Simulation summary

Compound  Space group  System  Functional  Remark  Result
cubic RaB₆  Pm3̄m, no. 221  -  r2SCAN  -  total magnetic moment per atom 0.00 μB per atom
monoclinic In₄S₃  C2/m, no. 12  -  r2SCAN  -  calculated density 4.03 g/cm³; atomisation energy per atom 3.20 eV/atom
cubic Zr₄CN₃  Pm3̄m, no. 221  -  r2SCAN  -  bulk modulus K 256 GPa
rhombohedral TlTmTe₂  R3̄m, no. 166  -  HSE06  4f levels left out  theoretical smallest direct gap 2.07 eV; theoretical band gap with SOC 0.85 eV
triclinic Ca₃Fe₅GaAs₆  P1, no. 1  -  r2SCAN  -  calculated density 5.31 g/cm³; energy relative to the most stable decomposition products 85 meV/atom; atomisation energy per atom 3.86 eV/atom
monoclinic LiTi₃N₄  C2/m, no. 12  spin-orbit: if heavy  r2SCAN  -  r2SCAN resistivity of a square wire of width 8 nm at room temperature, including any spin-orbit correction 45.9 μΩ cm
orthorhombic YTe₂S  Cmcm, no. 63  -  r2SCAN  -  electrical resistivity due to phonon scattering at room temperature in the direction of highest conductivity, calculated with r²SCAN 10.24 μΩ cm; ratio of the largest to the smallest principal resistivity calculated with r2SCAN 581.07; ρph(77 K) from Ziman's formula with r2SCAN 3.06 μΩ cm; temperature coefficient of the phonon-limited resistivity at room temperature in r2SCAN 0.349 % per K; electron transport lifetime τtr at room temperature (Drude model, r2SCAN) 6.8 fs; intraband plasma energy at the r2SCAN level 6.66 eV
tetragonal Zn₄MnO₅  I4̄, no. 82  temperature: 300  r2SCAN+U  -  r2SCAN+U BTE 4ph share of heat-carrying phonon scattering at room temperature 14.9 %; phonon mean free path at 50% cumulative lattice thermal conductivity at room temperature (BTE, r2SCAN+U) 137.7 nm; enhancement of lattice thermal conductivity by isotopic purification at room temperature (r2SCAN+U) 6.8 %
Cs4CaP  P4/nmm  -  r2SCAN  -  G-modulus 3 GPa; elastic modulus (E) 7 GPa
cubic V₃Ni₂SiO  Fd3̄m, no. 227  -  r2SCAN  -  average volume per atom 11.0 Å3/atom
cubic In₃S₄  Fd3̄m, no. 227  spin-orbit: if heavy  r2SCAN with the coupling to phonons  -  r2SCAN electronic specific heat coefficient γ, including any spin-orbit correction 12.92 mJ/(mol K²)
rhombohedral Mg₂AlB₄O  R3̄m, no. 166  -  r2SCAN  -  enthalpy of formation -0.75 eV/atom